DFT results

Within r2SCAN+rVV10, a free-standing (011) film of 8 cation layers cut from polar orthorhombic (Pca21) HfO2 (polar axis c, 1×2 cell, with 1 × (O²⁻ added on the positive face and O²⁻ taken off on the negative face) per 74 Å² cell) (remark: not checked against measurements) is found to have an avg. O bond length (O CN = 2, negative polar face) of 2.01 Å, an avg. O Bader charge (bound to 2 cations, negative polar face) of -1.27 e, an avg. O bond length (O CN = 3, negative polar face) of 2.11 Å and an avg. O Bader charge (bound to 3 cations, negative polar face) of -1.31 e.